When H in an interstitial position in tetragonal ordered Mg$_{0.5}$Zn$_{0.5}$Se (P-4m2, no. 115) (an ordered alloy) is calculated with r2SCAN+rVV10, the d$_{min}$(H–Se), q = +1 is 1.49 Å and the d$_{min}$(H–Zn), q = -1 is 1.71 Å.
We ran HSE06 hybrid DFT on Ti-site Os in rutile titanium dioxide (P4$_{2}$/mnm, no. 136) (charge +1, spin 3/2, about D2h symmetry, nucleus: Os with 6 O at 1.94 to 1.96 Å, part of the defect and with the most spin) (remark: transition-metal guests' couplings missed their lab check; the orbital term is left out, and may be large; the isotropic part lacks core polarization; in a test radical the isotropic part was over 25% off the all-electron value) and found that its dipolar hyperfine coupling constant T of ¹⁸⁹Os (A$_{∥}$ = A$_{iso}$ + 2T) is -1.60 MHz.
We ran r2SCAN meta-GGA on Ge-site Zn in rutile germania (net spin 1 μB at charge -1 and 0 μB at charge -2) (remark: such energies were too low in their lab check) and found that its photon energy of vertical emission on electron capture at charge -1, if radiative is 1.25 eV, its vertical defect-to-conduction-band transition energy, initial charge -2 is 2.44 eV, its vertical luminescence energy for valence-band hole capture, initial defect charge -2 is 0.07 eV and its vertical optical transition energy for hole ionization at q = -1 is 1.25 eV.
We ran rev-vdW-DF2//r2SCAN+rVV10 on the etch step Br(g) → Br (on the site's own Ge), with none of the surface's bonds parted (the first reaction of Br• near the Ge-Ge dimer bond of (*Ge)2(*GeCl)GeCl) on Ge(100)-(2×1) surface with every surface dimer terminated by one Cl per atom (1.28 nm² cell) (remark: not checked against measurements; without the halogen atom's spin-orbit coupling) and found that its reactant adsorption energy before reaction (negative means binding) is -0.31 eV.
When 1L-NbOI$_{2}$ (NbOI$_{2}$-type) (at -1% biaxial strain, relaxed from a polar start) is calculated with HSE06 on r2SCAN+rVV10 geometries (remark: not checked against measurements), the in-plane polarization P_2D is 53 pC/m and the cation effective charge over the full polar displacement is 9.8 e.
We ran LAK on r2SCAN geometries on an O atom (bonded to 1 In and 2 Zn at 1.90 to 2.07 Å) in amorphous In-Ga-Zn oxide (In:Ga:Zn = 4:1:1) (defect-free, quenched sample 6) (remark: such values missed their lab check; a learned potential made the glass) and found that its ¹⁷O NMR quadrupolar coupling parameter C_Q is 4.70 MHz.
When the aqueous cleavage of the Si-Ge bond of Si(GeH3)2(OH)-GeH3 (a cluster model of SiGe) by water (helped by H3PO4) (3 further explicit waters, etchant at 1 mol/L, direct path with no adduct) is calculated with r2SCAN-D4/SMD//B3LYP-D4 (remark: this method missed its lab check; the change with temperature is unreliable; ωB97M-V's barriers for Ge and SiGe are far above those from measured etch rates), the log10 of the reaction rate per bond in 1/s from the Eyring equation at 80 °C with 1 M etchant is -2.9 and the log10 of the reaction rate per bond in 1/s from the Eyring equation at 160 °C with 1 M etchant is -2.1.
We ran TASK on r2SCAN+rVV10 geometries on HfS$_{2}$:Nb (space group P-3m1) with Nb substituting 2.08% of Hf, [Nb_Hf] = 3.1×10²⁰ cm⁻³ (bulk layered crystal, periodic array of neutral dopants, at the undoped r2SCAN+rVV10 lattice, site symmetry 2/m, no spin-orbit coupling) (remark: not checked against measurements; another form is close in energy, and other methods may prefer it) and found that its change in energy on doping of the lowest minority-spin level arising from the splitting of the conduction band edge is -0.121 eV, its spectral weight of the lowest level of the split conduction band edge (minority spin) is 34 %, its dopant-induced shift ΔE of the second-lowest sublevel of the minority-spin conduction-band edge is -0.016 eV, its CBM spectral weight in the second lowest of its split levels (minority spin) is 32 %, its shift on doping of the third-lowest level of the split conduction band edge (minority spin) is 0.052 eV and its share of spectral weight in the third-lowest sublevel of the split CBM, minority spin is 29 %.
When the reaction N-H* + SiMe2Cl2 → N-SiMe2Cl* + HCl (first ligand exchange) on NH$_{2}$/NH-terminated β-Si$_{3}$N$_{4}$(0001) (6.0 and 6.0 nm⁻², respectively) (1.50 nm² cell) is calculated with transition-state theory on HSE06-D3(BJ)//r2SCAN+rVV10 with a CCSD(T) cluster correction (remark: r2SCAN+rVV10 missed its lab check on barriers), the base-10 logarithm of the forward reaction rate (s⁻¹ per vacant site) for the gaseous reactant at 1 Torr and 100 °C is -4.4, the base-10 logarithm of the forward reaction rate (s⁻¹ per vacant site) for the gaseous reactant at 1 Torr and 200 °C is -3.6, the base-10 logarithm of the forward reaction rate (s⁻¹ per vacant site) for the gaseous reactant at 1 Torr and 300 °C is -3.0, the base-10 logarithm of the forward reaction rate (s⁻¹ per vacant site) for the gaseous reactant at 1 Torr and 400 °C is -2.6, the log10 k for the surface reaction of the adsorbed reactant (k in s⁻¹, 100 °C) is 2.0 and the log10 k for the surface reaction of the adsorbed reactant (k in s⁻¹, 200 °C) is 4.0.
When Y-site Fe in cubic yttria (Ia-3, no. 206) (charge +1, spin 2, on the Y site with 6 O at a mean 2.28 Å, about Ci symmetry, nucleus: Fe with 6 O at 1.94 to 2.26 Å, part of the defect and with the most spin) is calculated with DD-PBE0 on HSE06 geometries (remark: transition-metal guests' couplings missed their lab check; the orbital term is left out, and may be large), the isotropic ⁵⁷Fe hyperfine coupling constant A$_{iso}$ is -12.9 MHz and the anisotropic ⁵⁷Fe hyperfine coupling constant b (A∥ = a + 2b) is 2.67 MHz.
When NH$_{3}$* → NH$_{2}$* + H* on Cp-precovered Ir(111) (1.2 Cp/nm²) (1.61 nm² cell) is calculated with optB88-vdW//rev-vdW-DF2 (remark: not checked against measurements), the ΔE$_{r}$ (each adsorbed species calculated separately) is 0.26 eV.
We ran DD-RSH-CAM on Li-site Pb in rhombohedral lithium niobate (R3c, no. 161) (remark: this charge state isn't settled) and found that its d$_{min}$(Pb–O), q = +3 is 2.08 Å, its displacement of Pb from the lattice site in charge state +3 is 0.08 Å, its d$_{min}$(Pb–O), q = +1 is 2.32 Å and its displacement of Pb from the lattice site in charge state +1 is 0.41 Å.
When an O atom (bonded to 4 Zn; 3.19 Å from the defect) at an O vacancy (charge +2; the missing O was bonded to 4 Zn; nearest metals Zn at 2.3 Å, Zn at 2.4 Å, Zn at 2.6 Å, Zn at 3.3 Å and Zn at 3.4 Å) in amorphous Ga-Zn oxide (Ga:Zn = 1:5) is calculated with r2SCAN meta-GGA (remark: not checked against measurements; a learned potential made the glass; without the cell's charged background, about 0.2 eV higher per unit of positive charge; with the core hole its sign may differ), the initial-state O 1s binding energy relative to the average for oxygen in the defect-free film is -0.02 eV and the O 1s binding energy shift in the initial-state approximation, relative to the same atom without the defect is -0.27 eV.
We ran PBEsol on HSE06 geometries on a pair made of Si-site Al and Si-site Be in 4H-silicon carbide (P6$_{3}$mc, no. 186) (4H polytype, charge 0, spin 1/2, on the hexagonal site of Si and the quasi-cubic site of Si, about Cs symmetry, nucleus: C with 1 Be at 1.74 Å, 2 Si at 1.85 Å and 1 Al at 2.08 Å, 3.05 Å from the atom with the most spin) (remark: the ground state is unsure; a mean over unlike nuclei or directions; may be spin-contaminated) and found that its Voronoi atomic spin population ρ is 0.037 electrons.
We ran HSE06 ΔSCF on r2SCAN+rVV10 geometries on a surface O atom (bonded to Si, and to Mo of the adsorbate; 0.4 Å below the adsorbate-free surface's top heavy atom) beside reacted Mo(NMe2)4 (inserted into a surface Si-O bond) on amorphous SiO$_{2}$ bearing 4.1 fluorine atoms per square nanometer (coverage 0.69 per nm²) (remark: its lab check passed, but had no case like this; one small patch, and a learned potential made the glass; the surface is metastable, as it has a lower form; other products may be lower) and found that its O 1s binding energy (referenced to the vacuum level of the adsorbate-free surface, calibrated to one measured line) is 535.73 eV and its O 1s core-level shift with respect to the substrate line is -3.07 eV.
When the homogeneous gas-phase step Cu(2,4-pentanedionate)2 + O ⟶ Cu(CH$_{3}$C(O)CHC(CH$_{2}$)O)(2,4-pentanedionate) + OH (acac: acetylacetonate) is calculated with ωB97X-D3(BJ), the C–H interatomic distance for the bond that reacts in the first reactant is 1.10 Å, the Mayer bond order of the reacting C-H bond in the first reactant is 0.95, the Hirshfeld stockholder charge of the first reactant's copper atom is 0.65 e and the Hirshfeld charge of the reaction-site C atom in the first reactant is -0.11 e.
We ran binary-encounter-Bethe (BEB) theory on G0W0 levels//ωB97X-D3(BJ) on gaseous SiFCl2I (name: dichlorofluoroiodosilane) (remark: this method missed its lab check) and found that its peak total electron-impact ionisation cross-section is 14.8 Å².
When the reaction Ni(CH2CHCH2)(Cp)* → Ni(Cp)* + CH2CHCH2* on Ni/Si-terminated NiSi(111) precovered with 7.8 Ni per nm² (1.16 nm² cell) is calculated with harmonic transition-state theory on rev-vdW-DF2 (remark: this method missed its lab check on clean surfaces' barriers; the barrier may be far too high, as the top wasn't joined to the reactant; a lower path, on which other bonds change too, may exist; no saddle, as the path falls straight to the products; may be too fast, as any rise to the separated fragments isn't counted), the log10 of the fraction of gas-phase collisions with the surface that lead to reaction at 300 °C is 0.0.
We ran HSE06+rVV10 on r2SCAN+rVV10 geometries on one Cs atom on a free-standing octahedral (1T) HfSe$_{2}$ monolayer missing one Se atom from its upper face (remark: not checked against measurements; may not be converged) and found that its penetration barrier from above, relative to the landing site is 5.56 eV and its through-sheet diffusion barrier from below, starting at the landing site is 5.52 eV.
We ran PBE0-D3(BJ) on r2SCAN+rVV10 geometries on one N2 molecule in LaAlO$_{3}$ with an amorphous structure (at one cell's lowest site, centred 2.43 Å from the nearest atom of the undisturbed glass, closest contact N to O 2.57 Å) (remark: not checked against measurements; a learned potential made the glass; bonds of the glass change) and found that its solution energy (relative to the free gas, negative if bound) is 1.10 eV.
We ran r2SCAN meta-GGA on an O atom (bonded to 4 Zn; 3.84 Å from the defect) at interstitial H (charge -1; as H on metal; nearest metals In at 1.8 Å, Zn at 2.7 Å, In at 2.8 Å, Zn at 2.9 Å and Zn at 2.9 Å) in amorphous indium-zinc oxide (1:5 In:Zn) (remark: such values missed their lab check; a learned potential made the glass; usually not the lowest form at this charge; includes a lasting rearrangement of the glass) and found that its ¹⁷O NMR quadrupolar coupling parameter C_Q is 2.75 MHz and its electric-field-gradient (EFG) asymmetry η is 0.49.
We ran RPBE on Ni segregant at the N-terminated Ir(111)/TiN(111) coincidence interface (one solute atom per 1.02 nm², matched at 16:13 surface cells, rotated by 13.9°, TiN strained by 0.8% and 0.8%) (remark: not checked against measurements; an idealized interface, with no sites tried inside the TiN) and found that its segregation energy at the preferred site with respect to the substitutional position in bulk Ir (negative = exothermic) is -0.60 eV.
When the reaction Mo(CH2CHCH2)Cp(CO)2* + O* → Mo(cyclo[CCHCHCHCH])(CH2CHCH2)(CO)2* + OH* on Mo(110) precovered with 9.1 O per nm² (1.75 nm² cell) is calculated with r2SCAN+rVV10//rev-vdW-DF2 (remark: the same calculation in rev-vdW-DF2 missed its lab check on clean surfaces' barriers; the clean surface's cell may differ in width), the change in transition-state energy from the clean surface, with both energies relative to the gas is 2.41 eV.
When cleavage along the (100) plane of cubic vanadium carbide (VC) (Fm-3m, no. 225) (cut between atomic planes 2.07 Å apart, with V and C outermost on both sides) is calculated with r2SCAN+rVV10 on r2SCAN geometries (remark: not checked against measurements), the relaxed cleavage energy (sum over both faces, 1×1 cell) is 3.37 J m-2, the ideal work of separation W$_{sep}$ to create two unrelaxed surfaces is 4.23 J m-2 and the critical stress σ$_{c}$ for rigid cleavage, estimated at the r²SCAN peak-stress opening is 33.9 GPa.
When an O atom (bonded to 2 In and 2 Zn; 3.38 Å from the defect) at interstitial H (charge +1; as a hydroxyl; nearest metals Ga at 2.5 Å, In at 2.7 Å, Zn at 2.7 Å, Zn at 2.7 Å and Zn at 2.9 Å) in amorphous multicomponent oxide with In, Ga and Zn cations in a mole ratio of 1:1:2 is calculated with LAK on r2SCAN geometries (remark: such values missed their lab check; a learned potential made the glass), the ¹⁷O NMR quadrupolar coupling parameter C_Q is 2.08 MHz.
When Hf-site Al in cubic hafnium carbide (HfC) (Fm-3m, no. 225) (rich limits set by the pure elements or spontaneous vacancies, ignoring other compounds) is calculated with optB86b-vdW on r2SCAN geometries (remark: not checked against measurements), the heat of solution of bulk aluminum at the Hf-rich limit is 3.28 eV and the heat of solution of bulk aluminum at the C-rich limit is 1.87 eV.
When C_Si at the coincidence-site-lattice interface between Si-terminated CoSi$_{2}$(111) and N-terminated wurtzite AlN(000-1) (one solute atom per 1.10 nm², matched at 9:13 surface cells, rotated by 13.9°, AlN strained by 0.7% and 0.7%) is calculated with DFT (PBEsol) (remark: the same calculation in r2SCAN missed its lab check; an idealized interface, with no sites tried inside the AlN; may depend strongly on the coverage; the conductor would break within itself first; includes a transfer of charge that parted faces wouldn't have), the Rice-Wang change in work of separation per solute atom, solute on the AlN fracture surface (negative if embrittling) is -3.07 eV.
When the reaction SiCH3* + H* → CH4* + Si* on Sc/Si-terminated ScSi(010) (axes c < a < b) is calculated with harmonic transition-state theory on RPBE//rev-vdW-DF2 (remark: only an estimate, as no saddle converged), the log10 k$_{fwd}$ (s⁻¹ per site, unit coverages) at 200 °C is 1.9, the log10 k$_{fwd}$ (s⁻¹ per site, unit coverages) at 300 °C is 3.9, the log10 k$_{fwd}$ (s⁻¹ per site, unit coverages) at 400 °C is 5.3 and the log10(k$_{rev}$/s⁻¹) at 300 °C, per site at unit coverages is -2.0.
We ran DFT (PBEsol) on the band of the bend of OH bonded to Al and Hf (the lower in wavenumber of 2 such; one mode per cell) at the reacting site after the step O-H* + HfCl4 → O-HfCl3* + HCl on hydroxylated α-Al2O3(1-102), with 4.1 terminal OH and 4.1 bridging OH per nm² (1.2 nm² cell) (remark: not checked against measurements; the product may have lower forms) and found that its per-cell infrared absorption intensity for light polarized normal to the surface is 50 km/mol.
When magnesium-doped HfO$_{2}$ in the polar Pca2_1 phase, Mg on 6.25% of cation sites with compensating V_O on 3.12% of O sites ((111) film at -2% biaxial strain, one quasi-random Hf30Mg2O62 cell, uniform polarization reversal through the tetragonal structure) is calculated with HSE06 on r2SCAN+rVV10 geometries (remark: the tetragonal structure is distorted), the computed bandgap energy (at the transition state) is 5.70 eV.
When an In atom (bonded to 5 O; to 6 O without the defect; 2.43 Å from the defect) at an O vacancy (charge 0; the missing O was bonded to 2 In, 1 Ga and 1 Zn; nearest metals In at 1.7 Å, Ga at 1.8 Å, Zn at 2.2 Å, In at 2.4 Å and In at 3.4 Å) in amorphous multicomponent oxide with In, Ga and Zn cations in a mole ratio of 3:2:1 is calculated with HSE06 on r2SCAN geometries (remark: such values missed their lab check, which had only other elements; a learned potential made the glass), the ¹¹⁵In C_Q is -279 MHz.
When SiH$_{4}$ on Si-terminated IrSi(011) (cell axes b < a < c) pre-covered with 7.6 Si/nm² (1.57 nm² cell) is calculated with RPBE//rev-vdW-DF2 (remark: the same calculation in rev-vdW-DF2 missed its lab check on clean surfaces), the surface binding energy of the adsorbate, E$_{b}$ (negative if bound) is 0.17 eV.